Calculated properties

Q: What does TM give for orthorhombic GeSe (+1.5% uniaxial strain along [010])?
A: The mean electron effective mass is 0.26 m_e.

Task: estimate the PET-OMat-S (machine-learned potential) result for Hf2OCl5 (I4/mmm) (-2% biaxial strain in the (001) plane).
Answer: volume 26.8 Å³/atom

Q: What does r2SCAN+rVV10 give for MoSe6TaTi (P3m1)?
A: The formation energy is -0.89 eV/atom.

Task: estimate the r2SCAN meta-GGA result for CuLi8 (I4/mmm) (+1% biaxial strain in the (100) plane).
Answer: calculated band gap 0.00 eV

Q: What does SCAN give for AlCu2GaO2Se2 (C2)?
A: The density of states within about 0.2 eV of the Fermi level is 0.033 states/eV per atom.

Task: estimate the QSGW result for Al2RuTi (F-43m) (+2.25% biaxial strain in the (111) plane).
Answer: calculated band gap 0.53 eV

Task: estimate the MS0 result for MoPt (Pmma) (+0.5% uniaxial strain along [100]).
Answer: volume 14.9 Å³/atom

Task: estimate the r2SCAN meta-GGA result for PtY2 (Pnma) (-2% biaxial strain in the (100) plane).
Answer: density of states within about 0.4 eV of the Fermi level 0.904 states/eV per atom, energy relative to the unstrained cell 7.488 meV/atom and mean in-plane stress, positive in tension -2.335 GPa

Q: What does DFT-LDA give for Ag2AlTi (P4/mmm) (remark: doubtful: it includes the strain energy of another functional's geometry)?
A: The formation energy is -0.05 eV/atom.

Q: What does r2SCAN+D3(BJ) give for C46H26Br6N8O12 (P-1) (at 1 GPa)?
A: The calculated band gap is 1.45 eV.

Q: What does HSE06 hybrid DFT give for Zr6GeSb (Pm-3) (on the lattice of Nb6GeSb)?
A: The calculated band gap is 0.00 eV.

Q: What does DFT-LDA give for rhombohedral graphite (C) (+1% uniaxial strain along [11-20])?
A: The energy relative to the unstrained cell is 2.150 meV/atom and the uniaxial stress, positive in tension is 10.60 GPa.